Computed values

At the DFT (r2SCAN) level, diffusion of interstitial Li in Ti₂N (P4₂/mnm) shows a Li magnetic moment in the lowest-energy configuration of 0.0 Bohr magnetons, a relaxation volume in the lowest-energy state of 6.9 Å³, a minimum Li-Ti distance in the ground state of 2.13 Å and a minimum Li-N distance in the ground state of 2.13 Å.
According to DFT (r2SCAN), vacancy-mediated Li diffusion in AlNi (Pm3̄m) (occupying the Ni lattice site, associated with a missing Ni atom) has a magnetic moment of Li at the transition state of 0.0 Bohr magnetons, a defect relaxation volume in the saddle-point configuration of 5.8 Å³, a d_min(Li-Al) at the TS of 2.48 Å and a d_min(Li-Ni) at the TS of 2.84 Å.